DFT results

| Formula | Case | Method | Remark | Si 2p3/2 core-level binding energy (CLBE, from the surface's pre-adsorption vacuum level, aligned to one measured peak) [eV] | ΔBE(Si 2p3/2) vs. the substrate peak [eV] |
|---|---|---|---|---|---|
| Si(100)-(2×1) with two F atoms per dimer, one at each end | surface Si atom (bonded to 3 Si, and to F of the adsorbate; 2.8 Å below the adsorbate-free surface's top heavy atom) beside reacted ClF3 (split into Cl (on Si) and 3 × F (on Si)), coverage 0.85 per nm² | PBEsol ΔSCF on r²SCAN+rVV10 geometries | other products may be lower | 106.57 | 0.93 |